Task: estimate the HSE06 on r2SCAN geometries result for a Zn atom (neighbours O at 1.88, 1.92 and 1.93 Å; nearest metal In at 3.09 Å; 2.01 Å from the defect) at an O vacancy (charge +1; the missing O was bonded to 1 In, 1 Ga and 2 Zn; nearest metals Ga at 1.8 Å, Zn at 2.0 Å, In at 2.3 Å, Zn at 2.6 Å and Ga at 3.5 Å) in reduced-density amorphous InGaZnO4 (ρ = 5.53 g cm⁻³) (remark: a learned potential made the glass; this form is never the stable one in HSE06).
Answer: spin-up minus spin-down s-electron count in the atomic PAW sphere 0.032 electrons, α minus β p-electron population in the atom's PAW sphere 0.034 electrons and d contribution to the atomic spin moment inside the PAW sphere 0.007 electrons